[r²SCAN] ZnNpO4 in Cmmm: nearest-neighbour Np–O distance = 1.91 Å, nearest-neighbour Zn–O distance = 1.97 Å
[r²SCAN] La3CoPd in P21/c: mean Bader effective charge QB of La = 0.97 e, mean Bader effective charge QB of Co = -1.20 e, mean Bader effective charge QB of Pd = -1.71 e
[r²SCAN] orthorhombic SrAg₄Au₂ in Cmmm: interband contribution to ε2 at 3 eV = 3.2, interband contribution to ε2 at 5 eV = 4.5
[r²SCAN] Th3P4-type U₃As₄: nearest-neighbour U–As distance = 2.94 Å
[r²SCAN] orthorhombic Au₄InGeSb₂ in Fmmm: Vzz at the In nucleus = 7.55 ×10²¹ V/m², In quadrupolar asymmetry parameter ηQ = 0.03, magnitude of the In quadrupole coupling constant = 141 MHz, highest NQR transition frequency for In = 23.5 MHz, Vzz at the Ge nucleus = 0.76 ×10²¹ V/m², Ge quadrupolar asymmetry parameter ηQ = 0.11
[r²SCAN] orthorhombic Y₂PtS in Cmcm (remark: metallic, and in good metals electrons carry most of the heat): B/G = 2.17, longitudinal elastic wave velocity (vl) = 4.57 km s⁻¹, shear wave velocity = 2.44 km s⁻¹, vm = 2.73 km s⁻¹, T_Debye = 290 K, minimum lattice contribution to the thermal conductivity = 0.67 W/mK
[r²SCAN] TbNi2Ge2 in I4/mmm: unscreened plasma energy of the conduction electrons = 4.95 eV, smallest principal Drude plasma energy ħω_p = 4.46 eV, energy of the lowest-lying plasmon = 16.52 eV, −ε1/ε2 at 633 nm = 0.00, solar energy absorption of an opaque layer = 45 %, T_lum (film thickness 10 nm) = 40 %
[r²SCAN] tetragonal LaZnIn₅ in P4/mmm: mean Bader effective charge QB of La = 1.27 e, mean Bader effective charge QB of Zn = -0.16 e, mean Bader effective charge QB of In = -0.22 e